First-principles data

We ran r²SCAN on Cu migration by the vacancy mechanism in wurtzite ZnO (space group P63mc) (path: the lowest for long-range travel within one plane, on Zn's site, paired with a vacancy of Zn, charge -2) (remark: a rival form or path lies close; the supercell may bias an open shell's anisotropy; not checked against measurements) and found that its ∂E_m/∂ε_biax in the (001) plane, tensile strain positive is 86 meV/%, its smallest signed change in migration barrier per unit tensile strain over all orientations, uniaxial stress along [100] is -23 meV/% and its upper limit over orientations of the slope of hopping barrier versus tensile strain, uniaxial loading along [100] is 94 meV/%.

We ran dielectric-dependent r2SCAN hybrid on r2SCAN geometries on interstitial Al at the 30° Shockley partial in Si (space group Fd-3m) (Burgers vector 1/6⟨112⟩, line along ⟨110⟩, glide plane (111), core structure: glide set, with its core atoms paired along the line, one defect per 15.4 Å of line) (remark: the same calculation in r2SCAN missed its lab check) and found that its binding energy to the dislocation in charge state +1 (positive = attractive) is 1.22 eV.

We ran DD-PBE0 on HSE06 geometries on a C substitutional on La in hexagonal lanthanum(III) oxide (charge +3, spin 1, about C1 symmetry, nucleus: O with 1 C at 1.28 Å and 3 La at 2.67 to 3.18 Å, 3.13 Å from the atom with the most spin) (remark: a lower, rearranged state exists; not fully relaxed; the sign means little, as η is near 1) and found that its nuclear quadrupole coupling constant of ¹⁷O is 6.89 MHz.

When a full inhibitor layer of HCOOH (bound by HCOOH + OH* → CHO2* + H2O) on a-SiO2 slab with 4.1 surface OH per nm² (inhibitor coverage 4.1 nm⁻² (molecules), 1.45 nm² cell) is calculated with r2SCAN+rVV10 (remark: this method missed its lab check on layers' densities and losses; one patch of a glass that a learned potential made; the full layer is unfavourable at 200 °C and 100 Pa; the slab has a lower form), the mean energy of reaction per molecule is 0.26 eV and the reaction energy for re-adsorption of the most weakly bound molecule is 0.37 eV.

We ran rev-vdW-DF2//r2SCAN+rVV10 on (2,4-dimethylpentadienyl)(ethylcyclopentadienyl)ruthenium adsorbed on a-Si3N4 surface bearing 4.3 NH2 groups and 4.3 NH groups per nm² (A = 1.16 nm² per cell) (remark: not checked against measurements; one patch of a glass that a learned potential made; the slab has a lower form) and found that its molecular adsorption energy (negative if bound) is -0.83 eV.

When one V atom on free-standing monolayer 1T-HfS2 with one S vacancy in the upper face is calculated with rev-vdW-DF2 on r2SCAN+rVV10 geometries (remark: the same calculation in r2SCAN+rVV10 missed its lab check), the binding strength at the deepest site, measured from the isolated atom (positive if bound) is 4.27 eV, the saddle-point energy for permeation relative to the free atom is -1.63 eV, the energy relative to an adatom on the pristine sheet at its deepest site is -0.41 eV and the energy difference between the penetration transition state and an adatom on the pristine sheet, positive if the transition state is higher is 2.23 eV.

When the reaction [C4H9S]* + HfCl4 → Cl* + [C4H9S]HfCl3 at a full inhibitor layer of butanethiol (bound by BuSH + OH* → C4H9S* + H2O; 5.2 per nm²), less one molecule per cell, on a-InGaZnO4 slab with 6.9 surface OH per nm² (A = 1.16 nm² per cell) is calculated with rev-vdW-DF2//r2SCAN+rVV10 (remark: not checked against measurements; from a constrained structure, not a true saddle; one patch of a glass that a learned potential made; the products lie above the transition state; the slab has a lower form; the top may be a constrained point on the way into the layer), the ΔE_TS (vs. separated reactants) is -0.10 eV.

We ran ωB97M-V//ωB97X-D3(BJ) on the gas-phase dissociation AlHF⁺ → AlF⁺ + H (remark: not checked against measurements) and found that its 0 K dissociation energy is 3.35 eV.

We ran r²SCAN on an O atom (bonded to 1 In, 1 Ga and 1 Zn; 2.84 Å from the defect) at an O vacancy holding one H (charge +1; as H on metal; the missing O was bonded to 2 Ga and 1 Zn; nearest metals Ga at 1.9 Å, Zn at 1.9 Å, Ga at 2.4 Å, Ga at 3.7 Å and Zn at 3.9 Å) in a-InGaZnO (In:Ga:Zn = 1:3:2) (remark: such values missed their lab check; a learned potential made the glass) and found that its nuclear quadrupole coupling constant C_Q of ¹⁷O is 5.36 MHz and its quadrupole asymmetry parameter η is 0.53.

When the reaction SiH2(g) + CH3* → CH2(SiH3)* (insertion in a surface bond) at a surface Si atom on 4H-SiC(0001) with all other sites capped by H (neighbouring Si capped by H, 0.98 nm² simulation cell) is calculated with r2SCAN+rVV10 (remark: not checked against measurements; a structure isn't fully relaxed), the relative energy of the transition state (zero = separated reactants) is 0.37 eV.

We ran PBEsol on HSE06 geometries on an O vacancy (charge 0; 4.2 Å into the amorphous Al2O3 from the interface; nearest its centre are Al at 1.5 Å, Al at 1.7 Å and Al at 2.3 Å) in a stack of a-Al2O3-coated a-In3GaZn2O8 (remark: atoms' shifts narrowly missed their lab check; one small model of the interface) and found that its defect-induced initial-state Al 2p CLS of a single atom at 1.5 Å from the centre of the defect is 0.08 eV, its defect-induced initial-state Al 2p CLS of a single atom at 1.7 Å from the centre of the defect is 0.27 eV, its defect-induced initial-state Al 2p CLS of a single atom at 2.3 Å from the centre of the defect is -0.08 eV, its defect-induced initial-state O 1s CLS of a single atom at 2.3 Å from the centre of the defect is 0.23 eV, its defect-induced initial-state O 1s binding-energy shift for one atom 2.6 Å from the defect center (3rd highest value among 3 site types at that distance) is -0.64 eV and its initial-state ΔBE(O 1s) due to the defect (single atom, 2nd highest ΔBE of 3 site types 2.6 Å from defect center) is 0.13 eV.

When a (111) slab in vacuum with 5 cation layers cleaved from bulk cubic HfO2 (space group P-43m) (uncovered surfaces, symmetry kept fixed) is calculated with r2SCAN+rVV10 (remark: this method missed its lab check; keeps its phase only while its symmetry is held), the Δd_1,2/d_bulk (cation layers counted from the higher-vacuum-level face) is -1.7 %, the Δd_2,3/d_bulk (cation layers counted from the higher-vacuum-level face) is 0.1 %, the Δd_3,4/d_bulk (cation layers counted from the higher-vacuum-level face) is 0.0 % and the Δd_4,5/d_bulk (cation layers counted from the higher-vacuum-level face) is -1.8 %.